First-principles data

Ni3PdSe2 (Pmma, orthorhombic) by r2SCAN => formation energy -0.04 eV per atom